Computed values

Q: What does RPBE//rev-vdW-DF2 give for dissociation of adsorbed HCl into adsorbed Cl and H on Si-terminated NbSi₂(101̄2) precovered with 5.2 Cl per nm² (periodic surface cell of 1.53 square nanometres) (remark: not checked against measurements)?
A: The reaction energy (each species adsorbed separately) is -1.02 eV.

Q: What does HSE06-D3(BJ)//r2SCAN+rVV10 give for the reaction Ga(CH3)3(g) → Ga(CH3)2* + CH3* (dissociative adsorption; Ga(CH3)2 goes to the N atom and CH3 to the Ga atom) at two bonded surface atoms (bare Ga and bare N) on bare GaN(101̄0) slab with one Sc replacing the nearest like top-layer atom that is not bonded to the active site (1.32 nm² simulation cell) (remark: r2SCAN+rVV10 missed its lab check on barriers)?
A: The activation barrier (from the adsorbed state) is 0.08 eV, the transition-state energy (relative to the separated reactants) is -2.12 eV and the reverse barrier is 0.58 eV.

Q: What does PBEsol at r2SCAN's lattice give for a vacancy of As next to interstitial H in zinc-blende GaAs [F-43m] (charge +2, C3v symmetry)?
A: The bond length H-Ga (at the defect, 64-site cell, one k-point) is 1.621 Å.

Q: What does a mean-field microkinetic model on optB88-vdW//rev-vdW-DF2 (worse than guessing on published processes) give for the thermal ALD process Ni(CH2CHCH2)(C5H5) → SiH₃Cl for NiSi on NiSi(010) with mixed Ni/Si termination, axes b < a < c (doses: 10 Pa for 2 s then 100 Pa for 10 s, with 5 s purges) (remark: this model missed its lab check; growth from the precursor alone may be false; the precursor already loosens a ligand as it lands; the model has no sink for the precursor's carbon, so any that stays limits growth; some by-products' volatility is assumed; saturation is unsure, as dense layers rebuild the surface; near this end, the cycles swing, perhaps falsely, and their mean is taken)?
A: The lowest temperature of the ALD window (scanned from 50 to 400 °C) is 50 °C.

Task: estimate the LDA result for Tm-substituted Pbca ZrO₂ (antipolar orthorhombic), Tm/(all cations) = 6.25%, compensating O vacancy site fraction = 1.56% (fully relaxed, single Zr₃₀Tm₂O₆₃ SQS) (remark: not checked against measurements).
Answer: energy relative to the polar Pca21 phase -8.9 meV per formula unit

Task: estimate the r2SCAN+rVV10 result for the band of the Si-O stretch of OH bonded to Si (mixed with the motion of the slab's own bonds; 2 modes per cell) at the reacting site after the step O-H* + Si(nPr)Cl3 → O-Si(nPr)Cl2* + HCl on hydroxylated α-cristobalite SiO₂(101) (single silanols, 4.9 OH/nm²) (slab model with a cell area of 1.6 nm²) (remark: such values missed their lab check in r2SCAN+rVV10; the product may have lower forms).
Answer: harmonic wavenumber of the band's lowest mode 952 cm-1, harmonic wavenumber of the band's highest mode 987 cm-1, harmonic wavenumber (as seen by a field normal to the surface) 973 cm-1 and harmonic wavenumber (as seen by a field parallel to the surface) 978 cm-1

Q: What does r2SCAN give for a lattice Ga atom given an initial recoil energy in cubic gallium(III) antimonide [F4̄3m, cubic] (single 24.8 eV recoil along [-1 0.15 0.55] in a 144-atom cell at 0 K, 4-fold Sb coordination, launched 46° from the vector to a bonded neighbour, initial line of flight passing 1.2 Å from the Sb atom 4.9 Å ahead) (remark: not checked against measurements)?
A: The potential energy over the perfect crystal's (at the trajectory's highest frame) is 19.21 eV.

Q: What does r2SCAN with a full core hole give for an O atom (neighbours Ga at 1.86 Å (which has 5 O), Ga at 1.87 Å (4 O), Ga at 1.90 Å (5 O); 3.82 Å from the defect) at an O vacancy (charge 0; the missing O was bonded to 3 Ga; nearest metals Ga at 1.5 Å, Ga at 1.8 Å, Ga at 2.1 Å, Ga at 3.2 Å and Ga at 3.5 Å) in amorphous In-Ga oxide (In:Ga = 1:5) (remark: such values missed their lab check; a learned potential made the glass)?
A: The shift of the onset of the O K-edge absorption (relative to the same atom without the defect) is 0.46 eV and the shift of the centroid of the O K-edge absorption (relative to the same atom without the defect) is -0.21 eV.

Q: What does HSE06 give for an N vacancy with added 2 F near the interface of Si2N2O on Si(001) (0.2 Å into the Si from interface 1) (remark: one site in one model; one charge is only metastable; includes a wider rearrangement of the stack; this method missed its lab check)?
A: The transition level above valence band of Si (+1/0) is 1.20 eV and the transition level above valence band of Si (0/-1) is 1.51 eV.

Task: estimate the optB88-vdW//rev-vdW-DF2 result for the reaction Ru(acac)3* → Ru(acac)2* + acac* on Al-terminated RuAl(100) precovered with 14.9 Al per nm² (1.61 nm² cell, acac: acetylacetonate) (remark: the same calculation in rev-vdW-DF2 missed its lab check on clean surfaces' barriers; the layer is metastable; the clean surface's value is doubtful; it binds differently on the clean surface).
Answer: energy of the transition state less that on the clean surface, both relative to the gas -0.59 eV

Task: estimate the ωB97X-D3(BJ) result for the transition state of the gas-phase reaction Mo((CH3)3CN)2(N(CH3)2)2 + SiH3OH → Mo((CH3)3CNH)((CH3)3CN)(N(CH3)2)2(OSiH3) (singlet path; second reactant: a molecular model of a lone silanol, in its smallest model; surface modeled: silica).
Answer: H-O distance (breaking bond) 1.22 Å, H-O Mayer bond order (breaking bond) 0.46, Mo-O distance (forming bond) 2.62 Å, Mo-O Mayer bond order (forming bond) 0.30, H-N distance (forming bond) 1.26 Å and H-N Mayer bond order (forming bond) 0.41

Task: estimate the r2SCAN+rVV10 result for a gain peak (mostly the rock of CH3 bonded to N; the 3rd highest in wavenumber of 4 such) in the infrared difference spectrum (after less before, reacting groups only, field normal to the surface, 20 cm-1 line width) of the step SiMe2(NMe2)2 → SiMe2(NMe2)* + NMe2* on clean α-Al₂O₃(0001) surface (slab model with a cell area of 1.4 nm²) (remark: not checked against measurements; other bonds also changed, which the equation doesn't show; the product may have lower forms).
Answer: infrared intensity gained (per cell, as that of one line of the same height) 1.7 km/mol

Task: estimate the rev-vdW-DF2 result for the reaction Al(iPr-amd)Cl2* → Al(iPr-amd)Cl* + Cl* on Al/Cu-terminated η2-CuAl(001) (axes b < c < a) (iPr-amd: N,N'-diisopropylacetamidinate) (remark: this method missed its lab check).
Answer: activation barrier from the adsorbed reactant 0.01 eV and energy of the transition state relative to the gas-phase reactant -1.68 eV

Task: estimate the binary-encounter-Bethe (BEB) theory on G0W0 levels//ωB97X-D3(BJ) result for gaseous CHCl=CHCl (name: (Z)-1,2-dichloroethylene) (remark: not checked against measurements).
Answer: total electron-impact ionization cross section at 70 eV 11.4 Å², total electron-impact ionization cross section at 100 eV 11.0 Å², total electron-impact ionization cross section at 200 eV 8.52 Å², total electron-impact ionization cross section at 500 eV 4.91 Å² and total electron-impact ionization cross section at 1000 eV 2.95 Å²

Task: estimate the r2SCAN+rVV10 result for β-phase Si₃N₄(0001) with 6.0 NH₂ and 6.0 NH per nm² and 1.3 HF per nm² adsorbed on it (in-plane supercell area: 1.50 nm2).
Answer: highest occupied level of the slab's upper half (relative to vacuum) -4.44 eV and lowest unoccupied level of the slab's upper half (relative to vacuum) -0.52 eV

Q: What does HSE06//r2SCAN+rVV10 give for the reaction O(surface) + 2 HF(g) → 2 F(surface) + H2O(g) on initially clean rutile GeO₂(110) with 1.9 O atoms per nm² each replaced by 2 F atoms (in-plane supercell area: 1.07 nm2) (remark: not checked against measurements; sensitive to the slab's thickness)?
A: The mean reaction energy (from zero up to this coverage) is -1.39 eV and the mean reaction energy (from 0.9 per nm² up to this coverage) is -1.41 eV.

Task: estimate the PBEsol ΔSCF on r2SCAN+rVV10 geometries result for an N atom (bonded to 3 Si, and to Zn of the surface) of intact adsorbed trisilylamine on hydroxylated (0001) slab of wurtzite ZnO (bridging OH: 5.6 nm⁻²) (areal coverage of 0.92 per square nanometer) (remark: not checked against measurements; the slab has an unscreened polarization field; at best metastable, as a reacted form is lower; a bond of the surface opens).
Answer: core-level N 1s binding-energy shift (relative to N bonded to 3 Si in gaseous SiH3(NSi2H6)) -2.75 eV

Q: What does BEEF-vdW on rev-vdW-DF2 geometries give for an ordered monolayer of the carboxylic acid C11H5F17O2 (R-COOH → RCOO* + ½ H2, R = 1H,1H,2H,2H-perfluorodecyl) on bare WC(0001), ending in W (2.28 molecules per nm², 1 per cell) (remark: this kind of calculation missed its lab check; such changes were mostly too negative; a carboxylate has bent over, and binds through its carbon too)?
A: The change in work function on coating is -0.21 eV.

Q: What does HSE06-D3(BJ)//r2SCAN+rVV10 with a ωB97M-V cluster correction give for the etch step F2(g) → F (on the site's own Si and its neighbour Si) + F (on the site's own Si), with the surface's Si-Si (the named bond) parted (the first reaction of F2 near the Si-Si chain bond of (*Si)(*SiF)SiF2; once the site has reacted with 1 F2) on Si(110) with a monolayer of F (one on each outermost Si atom) (lateral cell size: 1.25 nm²) (remark: not checked against measurements)?
A: The adsorption energy before reaction (negative if bound) is -0.11 eV and the reaction energy (from the separated reactants to the product) is -7.33 eV.

Task: estimate the r2SCAN result for a Zn atom (with a share of the trapped electrons; neighbours O at 1.91, 1.99 and 1.99 Å; nearest metal In at 2.62 Å; 4.74 Å from the defect) at interstitial H (charge -1; as a hydroxyl; nearest metals Zn at 2.3 Å, Zn at 2.5 Å, Zn at 2.7 Å, In at 2.7 Å and In at 2.7 Å) in amorphous In-Zn oxide (In:Zn = 1:3) (remark: a learned potential made the glass; it may ionize in a larger cell; metals trap two of the electrons, and in HSE06 such forms are almost never as stable as charge +1).
Answer: gain of s electrons in the atom's sphere (relative to the same atom without the defect) 0.05

Q: What does DD-PBE0 on HSE06 geometries give for Cl at the O position paired with F at the O position (Cl_O–F_O) in baddeleyite (zirconium oxide) (charge -1, spin 1/2, on the O site with 3 Zr at a mean 2.09 Å and the O site with 3 Zr at a mean 2.09 Å, about C1 symmetry, nucleus: F with 3 Zr at 2.16 to 2.35 Å, part of the defect, 4.63 Å from the atom with the most spin) (remark: this charge is never the stable one)?
A: The isotropic ¹⁹F hyperfine coupling a is 3.93 MHz, the axial ¹⁹F hyperfine coupling b (A∥ = a + 2b) is 1.53 MHz and the net spin on the atom (in its Voronoi cell) is 0.001 electrons.

Q: What does r2SCAN-D4//rev-vdW-DF2 give for the reaction 2 CdI₂(s) = Cd₂I₄(g) (P3m1, layered, Z(primitive) = 10) (remark: the same calculation in rev-vdW-DF2 missed its lab check on differences between like compounds)?
A: The static sublimation energy (no vibrations) is 196.6 kJ/mol and the sublimation enthalpy at 298 K (estimated as the static energy minus 2RT) is 191.6 kJ/mol.

Task: estimate the r2SCAN on HSE06 geometries result for Fe at the Ga position paired with Mg at the Ga position (Fe_Ga–Mg_Ga) in beta-gallia [C2/m, monoclinic] (charge +1, spin 3/2, on the Ga site with 6 O at a mean 2.00 Å and the Ga site with 6 O at a mean 2.00 Å, about C1 symmetry, nucleus: O with 1 Fe at 1.75 Å, 1 Ga at 1.92 Å and 1 Mg at 2.17 Å, 1.75 Å from the atom with the most spin) (remark: the ground state is unsure).
Answer: quadrupole coupling eQVzz/h of ¹⁷O -6.07 MHz and net spin on the atom (in its Voronoi cell) 0.223 electrons

Q: What does harmonic transition-state theory on RPBE//rev-vdW-DF2 give for the reaction CH3OH* → CH2OH* + H* on Mo(110) precovered with 1.1 PhMe per nm² (1.75 nm² cell) (remark: any barrier to entering the layer is left out)?
A: The log10 of the reaction probability per collision from the gas (300 °C, if the layer doesn't block it) is -10.2.

Task: estimate the optB88-vdW//rev-vdW-DF2 result for the reaction Co(tmeda)Cl2* → Co(tmeda)Cl* + Cl* on Si-terminated CoSi2(111) precovered with 6.1 Co per nm² (1.49 nm² cell, tmeda: tetramethylethylenediamine) (remark: the same calculation in rev-vdW-DF2 missed its lab check on clean surfaces' barriers; an adsorbed state may be short-lived; the saddle has no imaginary mode on a rigid slab).
Answer: activation barrier from the adsorbed reactant 0.01 eV

Q: What does DD-PBE0 on HSE06 geometries give for S at the N position paired with a N monovacancy (S_N–V_N) in gallium(III) nitride (charge +1, spin 1/2, about C1 symmetry, nucleus: Ga with 3 N at 1.93 to 1.95 Å, with the most spin)?
A: The quadrupole coupling eQVzz/h of ⁶⁹Ga is 38.5 MHz and the net spin on the atom (in its Voronoi cell) is 0.163 electrons.

Q: What does harmonic transition-state theory on rev-vdW-DF2 give for CH₃CH(CH₃)OH(ads) → CH₃CH(CH₃)O(ads) + H(ads) on Ir(111) with 1.9 nm⁻² of preadsorbed hexafluoroacetylacetonate (1.61 nm² cell, hfac: hexafluoroacetylacetonate) (remark: this method missed its lab check on clean surfaces' barriers; may be too fast, as any rise to the separated fragments isn't counted)?
A: The log10 of the forward rate constant in s⁻¹ (200 °C) is 6.2, the log10 of the forward rate constant in s⁻¹ (300 °C) is 7.4 and the log10 of the forward rate constant in s⁻¹ (400 °C) is 8.3.

Q: What does HSE06 on r2SCAN geometries give for diamond (Fd-3m) with 0.781% of the C atoms replaced by Sn (1.4×10²¹ cm⁻³) (neutral dopants on a regular lattice, r2SCAN cell of the dopant-free crystal, SOC off) (remark: not checked against measurements)?
A: The shift on doping of the lowest level into which the conduction band edge splits is -0.035 eV, the spectral weight of the lowest level into which the conduction band edge splits is 52 %, the shift on doping of the second-lowest level into which the conduction band edge splits is 0.006 eV and the spectral weight of the second-lowest level into which the conduction band edge splits is 43 %.

Task: estimate the HSE06+D3(BJ) result for a Mo vacancy near the interface of hexagonal BN on monolayer MoS₂ (3.1 Å deep in single-layer MoS₂ (interface 2), S-coordinated site, CN = 6) (remark: one site in one model; includes a wider rearrangement of the stack; the carrier is trapped on other atoms nearby; not converged with the cell's size; a broken-symmetry spin state; this method missed its lab check).
Answer: mass-weighted displacement ΔQ between the charge states (+1/0) 1.1 amu^½ Å

Q: What does HSE06 give for missing O atom with H added, near the boundary of amorphous SiO₂ on amorphous InGaZnO₄ (in the amorphous SiO₂, 1.5 Å away from interface 2) (remark: one site in one model; includes a wider rearrangement of the stack; an unsure charge correction; the passivant doesn't stay bonded at the defect; not checked against measurements)?
A: The binding energy (positive if bound) relative to interstitial H 4.1 Å into the amorphous SiO2 (Fermi level at the VBM of amorphous InGaZnO4) is 0.98 eV and the binding energy (positive if bound) relative to interstitial H 4.1 Å into the amorphous SiO2 (Fermi level at the CBM of amorphous InGaZnO4) is 0.98 eV.

Task: estimate the HSE06-D3(BJ)//r2SCAN+rVV10 result for the etch step (*NH)2(*O)Si(OH) + HF(g) → (*NH)2(*O)SiF + H2O(g) (HF replacing OH) on a-Si₂N₂O slab carrying 1.7 NH₂, 3.4 OH and 3.4 NH per nm² of surface (at the silicon atom that originally has 1.62 and 1.66 Å Si-O bonds and 1.70 and 1.73 Å Si-N bonds, losing the 1.62 Å bond, 1.18 nm² per cell) (remark: not checked against measurements; one patch of a glass that a learned potential made; one site of one small amorphous model; the surface is metastable, as it has a lower form).
Answer: adsorption energy before reaction (negative if bound) -0.80 eV

Q: What does transition-state theory on r2SCAN+rVV10 give for an isolated Mo adatom on Al(111) with 25% Ga in the top layer (remark: not checked against measurements; the adatom is metastable, as it's lower once it enters or rearranges the surface; functionals disagree on its spin; the added element's arrangement is assumed)?
A: The rate per path of hopping in the easiest direction (25 °C) is 1.7e+10 s⁻¹, the rate per path of hopping in the easiest direction (100 °C) is 5.1e+10 s⁻¹ and the rate per path of hopping in the easiest direction (250 °C) is 1.8e+11 s⁻¹.